| crystal | space group | system | expt. | functional | result |
|---|---|---|---|---|---|
| Zr2Fe3Ni | P-43m | (100) surface | - | r²SCAN | E<sub>vac</sub> − E<sub>F</sub> 3.65 eV |
| CaZnSe<sub>2</sub> | P3m1, no. 156 | - | - | r2SCAN+rVV10 | mean atomic volume 24.8 Å^3/atom |
| Zr2Mo3C5 | Cmcm | - | - | r²SCAN | formation energy from the elements -0.43 eV/atom |
| Rb2Cr2O7 | C2/c | start: r²SCAN | - | GW (G0W0 from r2SCAN) | theoretical electronic band gap 5.68 eV |
| NiTiO<sub>3</sub> | Imm2, no. 44 | - | NiTiO3 (R-3): formation enthalpy = -287.35 kcal/mol (298 K) | r²SCAN | formation energy from the elements -2.39 eV/atom |
| Ca<sub>2</sub>PbSnSe<sub>4</sub> | Imm2, no. 44 | - | - | HSE | theoretical minimum direct energy gap 0.78 eV; theoretical E<sub>g</sub> (with SOC) 0.27 eV |
| KNaMgSnSe<sub>4</sub> | P-42c, no. 112 | - | - | r2SCAN+rVV10 | shear modulus of elasticity 15 GPa; E-modulus 39 GPa |
| Li<sub>4</sub>Mg<sub>3</sub>Zn<sub>9</sub>In<sub>4</sub>S<sub>20</sub> | P1, no. 1 | - | - | r2SCAN+rVV10 | formation energy from the elements -1.11 eV/atom |